Calculated properties

otherwise Cl-covered Si(001)-2×1, reaction BCl3(g) → BCl2* + Cl* (dissociative adsorption) at the two atoms of one dimer (bare Si and bare Si), 2.36 nm² cell
functional: r²SCAN+rVV10
ΔE<sub>ZPE</sub> for the forward barrier from the adsorbed state: -0.02 eV
zero-point vibrational energy (ZPVE) correction to the transition state energy with respect to the isolated reactants: -0.01 eV
ΔE<sub>ZPE</sub> for reactant adsorption before reaction: 0.01 eV
zero-point correction to the reaction energy (from the separated reactants to the product): 0.04 eV